Computed values

When the neutral V_Sn defect (5-fold site) in monoclinic Au2CuSn4 [C2/m, #12] (supercell of 28 atoms) is calculated with r²SCAN, the average outward displacement of the defect's nearest neighbors is 0.045 Å and the max. displacement of host atoms is 0.093 Å.